rev-vdW-DF2 gives Hf$_{2}$Al [I4/mmm, #139] a density of electronic states g(E) within roughly 0.2 eV on either side of the Fermi level of 0.426 states/eV per atom and a Fermi velocity averaged over the Fermi surface of 5.402 10⁵ m/s.